compound & case & method & remark & shortest Ge-S distance (Ge with 5 neighbors) [Å] & longest Ge-S distance (Ge with 5 neighbors) [Å] \\
\hline
single-layer GeS with the SnS-type structure & at -4% biaxial strain, uniform polarization reversal at fixed lattice, at the transition state & r2SCAN+rVV10 & not checked against measurements & 2.34 & 3.18 \\